When TaCl5 adsorbed on clean Si(100)-(2×2), primitive cell, buckled dimers (coverage 0.85 per nm², intact) is calculated with r²SCAN+rVV10 (remark: partly dissociated, with a bond stretched by over 18%; at best metastable, as a reacted form is lower in r2SCAN+rVV10), the adsorption-induced deformation energy of the surface is 0.64 eV, the molecular deformation energy on adsorption is 2.45 eV, the interaction energy of the deformed adsorbate and surface is -5.31 eV, the adsorption energy contribution from nonlocal vdW correlation is -0.47 eV, the change in vibrational zero-point energy (ZPE) due to adsorption is 0.01 eV and the highest adsorbate harmonic frequency is 404 1/cm.

When adsorbed SiH3(NiPr2) on amorphous SiO2 at an OH coverage of 4.1 groups per nm² (coverage 0.69 per nm², intact) is calculated with r²SCAN+rVV10 (remark: one small patch, and a learned potential made the glass; the surface is metastable, as it has a lower form; at best metastable, as a reacted form is lower in r2SCAN+rVV10), the adsorption-induced deformation energy of the surface is 0.16 eV, the molecular deformation energy on adsorption is 0.13 eV, the interaction energy of the deformed adsorbate and surface is -1.17 eV and the adsorption energy contribution from nonlocal vdW correlation is -0.39 eV.

When adsorption system of HBr on hydroxylated Al2O3(0001) (α phase), 15.3 bridging OH nm^-2 (coverage 0.73 per nm², intact) is calculated with r²SCAN+rVV10 (remark: at best metastable, as a reacted form is lower in r2SCAN+rVV10), the adsorption-induced deformation energy of the surface is 0.20 eV, the molecular deformation energy on adsorption is 0.07 eV, the interaction energy of the deformed adsorbate and surface is -0.66 eV, the adsorption energy contribution from nonlocal vdW correlation is -0.14 eV, the change in vibrational zero-point energy (ZPE) due to adsorption is 0.05 eV and the highest adsorbate harmonic frequency is 1791 1/cm.

When Hf(NMe2)4 adsorbed on hydroxylated monoclinic HfO2(001), with 7.6 bridging OH per nm² (coverage 0.95 per nm², intact) is calculated with r²SCAN+rVV10 (remark: at best metastable, as a reacted form is lower in r2SCAN+rVV10), the adsorption-induced deformation energy of the surface is 1.58 eV, the molecular deformation energy on adsorption is 2.75 eV, the interaction energy of the deformed adsorbate and surface is -6.72 eV and the adsorption energy contribution from nonlocal vdW correlation is -1.23 eV.